DFT results

| Crystal | Space group | System | observed | Method | Calculated band gap [eV] |
|---|---|---|---|---|---|
| thallium bismuth iodide TlBiI₄ | Cmmm | - | - | GW (G0W0 from PBE) | 1.64 |
| lithium gold oxide LiAuO | Fddd | under 15 GPa pressure | - | PBE | 0.00 |
| ReS₂Te₂V | P6̄m2 | same cell size and shape as MoReS₂Te₂ | - | r²SCAN+D3(BJ) | 0.00 |
| Ba2BiPbO6 | C2/m | - | - | revPBE | 0.00 |
| wurtzite zinc monosulfide | - | - | band gap = 3.91 eV (2H, 2 K, gap at Gamma) | PBE0 | 4.14 |
| Mo-Pt-Ag compound Mo₂PtAg | Pmm2 | ε = -3.6% along [010], all other strain components zero | - | LDA | 0.00 |
| SnGeSe2 | R-3m | -1% biaxial strain in the (0001) plane | - | HSEsol | 0.00 |
| zirconium zinc nitride Zr₃ZnN | Cmcm | - | - | PBE | 0.00 |
| HfSnGeSi3N8 | Pm | at 6 GPa | - | WC | 2.07 |
| thortveitite-type magnesium diarsenate | C2/m | +1% (001) biaxial strain | - | PBE0@PBE | 5.64 |
| AlAsGa₃P₃ | P3m1 | - | - | PBEsol | 1.01 |
| GeSi | Pmma | under 3 GPa pressure | Si0.5Ge0.5 (alloy, amorphous): optical gap = 1.43 eV (film, hydrogenated a-Si,Ge:H, about 50 at.% Ge, magnetron sputtered, Tauc plot) | GW (G0W0 from PBEsol) | 0.78 |